Al2 O7 Si2 (P2<sub>1</sub>/c) | r²SCAN | bulk modulus B<sub>0</sub> 150 GPa
Nb4 Ru1(310) surface (C2/m) | r²SCAN | work function Φ 4.02 eV
Ge1 N1 Zr2 (P6<sub>3</sub>/mmc) | r²SCAN | enthalpy of formation -1.28 eV atom⁻¹
Ge2 In1 Sm2 (P4/mbm) | r2SCAN+rVV10 | width of the photon-energy interval showing hyperbolic behaviour 0.00 eV | CIELAB chroma 2 | L* colour parameter 78 | a* value 2 | colour coordinate b* 1 | minimum principal-axis plasma energy ħω_p,min 3.19 eV
C2 In2 Nb1 Ti3 (P3m1) | GGA-PBEsol | modulus of rigidity (G) 105 GPa | modulus of elasticity in tension 256 GPa
Al2 Ge3 La2 (C2/m) | r²SCAN | volume per atom 23.9 Å³/atom
La7 Ni3 (P6<sub>3</sub>mc) | GGA-PBEsol | phonon-limited resistivity along the most conductive direction at 300 K 217.54 μΩ-cm | maximum-to-minimum directional resistivity ratio 1.50 | resistivity due to phonon scattering at 77 K, calculated with Ziman's formula 63.13 μΩ-cm | phonon-limited temperature coefficient of resistivity α (300 K) 0.340 % per K | Drude relaxation time at 300 K 4.9 fs | PBEsol plasma energy 1.89 eV
Co2 Ge3 Y3 (Cmcm) | GGA-PBEsol | volume per atom 18.4 Å³/atom
shandite-type Rh<sub>3</sub>Tl<sub>2</sub>S<sub>2</sub> | r2SCAN+rVV10 | degree of current spin polarization (negative when minority-spin dominated) 0.00 % | v<sub>F</sub> (rms) 3.30 10⁵ m/s | minimum plasma frequency over all directions 2.90 eV | resistivity × mean free path (ρλ) 19.0 10⁻¹⁶ Ω m² | product of bulk resistivity and mean free path along the most favourable axis 17.2 10⁻¹⁶ Ω m² | ρ × λ (worst-case axis) 20.1 10⁻¹⁶ Ω m²
As1 Be1 Na1 (P6<sub>3</sub>/mmc) | r2SCAN+rVV10 | total magnetic moment per atom 0.00 μ_B/atom
C1 V3 (P6<sub>3</sub>22) | r²SCAN | enthalpy of formation -0.32 eV atom⁻¹
CaSc<sub>2</sub>O<sub>4</sub> (calcium scandium oxide) (Pnma) | r²SCAN | largest eigenvalue of κ<sub>lat</sub> (r2SCAN, phonon BTE, T = 300 K) 11.43 W/(m·K)